pristine Mo(110), surface Mo atom (bonded to 10 Mo, and to Cl and Ge of the adsorbate; 0.1 Å above the adsorbate-free surface's top heavy atom; one of 3 alike) beside reacted GeCl4 (split into Ge (on Mo) and 4 × Cl (on Mo)), coverage = 0.89/nm2 by r2SCAN on r2SCAN+rVV10 geometries (remark: other products may be lower) → Bader charge of Mo (ground state) 0.27 e, Bader charge of Mo (with the core hole, counting its charge) -0.18 e, range of the initial-state Mo 3d5/2 shifts over the like atoms (highest less lowest) 0.08 eV